Calculations on AuAgBa (P-6m2, hexagonal) with DFT-r2SCAN yield an imaginary part of the dielectric constant due to interband transitions at 3 eV of 3.1 and an imaginary part of the dielectric constant due to interband transitions at 5 eV of 4.2. Calculations on Al<sub>2</sub>Fe<sub>9</sub>Ta (P4/mmm, tetragonal) with DFT-r2SCAN yield an imaginary part of the dielectric constant due to interband transitions at 0.5 eV of 60, an imaginary part of the dielectric constant due to interband transitions at 0.75 eV of 56, an imaginary part of the dielectric constant due to interband transitions at 1 eV of 45, an imaginary part of the dielectric constant due to interband transitions at 1.25 eV of 44, an imaginary part of the dielectric constant due to interband transitions at 1.5 eV of 41 and an imaginary part of the dielectric constant due to interband transitions at 2 eV of 31. With r2SCAN+rVV10, we obtain for La<sub>4</sub>AsS<sub>3</sub> (Pm-3m, cubic) an imaginary part of the dielectric constant due to interband transitions at 3 eV of 3.2 and an imaginary part of the dielectric constant due to interband transitions at 5 eV of 5.0. Calculations on Pd2AuSn2 (P3m1) with DFT-r2SCAN yield an imaginary part of the dielectric constant due to interband transitions at 3 eV of 11 and an imaginary part of the dielectric constant due to interband transitions at 5 eV of 6.8. Calculations on GaPt<sub>2</sub>Sc (P6<sub>3</sub>/mmc, hexagonal) with DFT-r2SCAN yield an imaginary part of the dielectric constant due to interband transitions at 3 eV of 14 and an imaginary part of the dielectric constant due to interband transitions at 5 eV of 7.2. Calculations on Al<sub>2</sub>AgPd<sub>8</sub> (Immm, orthorhombic) with DFT-r2SCAN yield an imaginary part of the dielectric constant due to interband transitions at 3 eV of 10 and an imaginary part of the dielectric constant due to interband transitions at 5 eV of 4.5. Calculations on IrCaO<sub>3</sub> (P6<sub>3</sub>22, hexagonal) with DFT-r2SCAN yield an imaginary part of the dielectric constant due to interband transitions at 3 eV of 1.4 and an imaginary part of the dielectric constant due to interband transitions at 5 eV of 1.4. Calculations on MgAu4ZnAl2 (R-3m) with DFT-r2SCAN yield an imaginary part of the dielectric constant due to interband transitions at 0.5 eV of 57, an imaginary part of the dielectric constant due to interband transitions at 0.75 eV of 24, an imaginary part of the dielectric constant due to interband transitions at 1 eV of 21, an imaginary part of the dielectric constant due to interband transitions at 1.25 eV of 27, an imaginary part of the dielectric constant due to interband transitions at 1.5 eV of 34 and an imaginary part of the dielectric constant due to interband transitions at 2 eV of 24.